First-principles data

compound  symmetry  system  method  result
NaLiZrSe3 (sodium lithium zirconium selenide)  #12  ε_biax = -0.8% in the (001) plane  HSE06  unit-cell parameter a 6.805 Å; unit cell dimension b 11.58 Å; unit cell dimension c 7.088 Å; crystallographic density D_x 4.473 g/cm³; average nearest-neighbour interatomic distance 2.730 Å; distance from selenium to the closest atom in its first coordination shell 2.680 Å
Pd-Al compound Pd3Al  #71  -  AM05  DOS near E_F (about ±0.4 eV) 0.598 states/eV per atom